First-principles data

c-BN, Si_B-Hᵢ associate, charge +1, spin 1/2, about C3v symmetry, nucleus: N with 4 B at 1.57 Å, 3.16 Å from the atom with the most spin, mean of 3 alike / HSE06 hybrid DFT (remark: this charge is never the stable one) / atomic p spin population ρp (PAW sphere): 0.001 electrons
rutile GeO2 [P42/mnm], Ru on Ge's site, charge +1, spin 3/2, about D2h symmetry, nucleus: O with 3 Ge at 1.88 to 1.91 Å, 3.45 Å from the atom with the most spin, mean of 4 alike / HSE06 hybrid DFT / atomic p spin population ρp (PAW sphere): 0.011 electrons
polar orthorhombic HfO₂ [Pca2₁, no. 29], Y_Hf-Zr_Hf associate, charge 0, spin 1/2, about C1 symmetry, nucleus: O with 3 Hf at 2.13 to 2.25 Å and 1 O at 2.35 Å, with the most spin / HSE06 hybrid DFT (remark: the electron may be partly the host's own) / atomic p spin population ρp (PAW sphere): 0.493 electrons
baddeleyite (ZrO₂), Ga_Zr-Vac_O associate, charge 0, spin 1/2, on the O site with 3 Zr at a mean 2.09 Å, about C1 symmetry, nucleus: O with 1 Ga at 1.91 Å and 2 Zr at 2.04 to 2.16 Å, 4.04 Å from the atom with the most spin / HSE06 hybrid DFT (remark: this charge is never the stable one) / atomic p spin population ρp (PAW sphere): 0.011 electrons
ZrHfO₄ [Pc, no. 7], Mn_Hf, polar orthorhombic phase, Hf and Zr in alternate (001) planes, charge +1, spin 2, about C1 symmetry, nucleus: O with 1 Mn at 1.90 Å, 1 Hf at 2.10 Å and 1 Zr at 2.26 Å, 1.9 Å from the atom with the most spin / HSE06 hybrid DFT (remark: a state with opposed spins is lower; the ground state is unsure) / atomic p spin population ρp (PAW sphere): 0.125 electrons
beta-Ga₂O₃ [C2/m, no. 12], Hf_Ga-Oᵢ associate, charge 0, spin 1/2, on the Ga site with 6 O at a mean 2.00 Å, about C1 symmetry, nucleus: O with 1 Ga at 2.00 Å, 2 O at 2.05 to 2.20 Å and 1 Hf at 2.08 Å, part of the defect and with the most spin / HSE06 hybrid DFT (remark: this charge is never the stable one) / atomic p spin population ρp (PAW sphere): 0.563 electrons
wurtzite AlN [P6₃mc, no. 186], Hf_Al-Sc_Al associate, charge 0, spin 1/2, about C1 symmetry, nucleus: N with 3 Al at 1.87 to 1.90 Å and 1 Hf at 2.09 Å, 4.88 Å from the atom with the most spin / HSE06 hybrid DFT / atomic p spin population ρp (PAW sphere): 0.015 electrons
bixbyite Y₂O₃, Sc_Y, charge +1, spin 1/2, on the Y site with 6 O at a mean 2.28 Å, about C1 symmetry, nucleus: O with 1 Sc at 2.18 Å and 3 Y at 2.27 to 2.38 Å, 2.85 Å from the atom with the most spin / HSE06 hybrid DFT / atomic p spin population ρp (PAW sphere): 0.054 electrons
wurtzite GaN [P63mc], Sc on Ga's site next to interstitial F, charge 0, spin 1/2, about Cs symmetry, nucleus: N with 3 Ga at 1.89 to 1.95 Å and 1 F at 2.17 Å, with the most spin / HSE06 hybrid DFT (remark: this charge is never the stable one) / atomic p spin population ρp (PAW sphere): 0.541 electrons
β-Si₃N₄, Bi_Si, charge 0, spin 1/2, about Cs symmetry, nucleus: N with 2 Si at 1.68 to 1.69 Å and 1 Bi at 2.09 Å, 3.48 Å from the atom with the most spin / HSE06 hybrid DFT (remark: this charge is never the stable one) / atomic p spin population ρp (PAW sphere): 0.105 electrons
rutile TiO₂ [P4₂/mnm, no. 136], Ni_Ti, charge -1, spin 1/2, about C2h symmetry, nucleus: O with 2 Ti at 1.87 Å and 1 Ni at 2.05 Å, 2.05 Å from the atom with the most spin, mean of 2 alike / HSE06 hybrid DFT / atomic p spin population ρp (PAW sphere): 0.035 electrons
A-La₂O₃, Cu_La, charge +2, spin 1, about C1 symmetry, nucleus: O with 5 La at 2.67 to 2.78 Å and 2 O at 2.95 to 2.98 Å, with the most spin, mean of 2 alike / HSE06 hybrid DFT (remark: a lower, rearranged state exists) / atomic p spin population ρp (PAW sphere): 0.694 electrons